K5AuAs2 in P63/mmc was studied in HSE06+D3(BJ), where its calculated band gap equals 1.07 eV.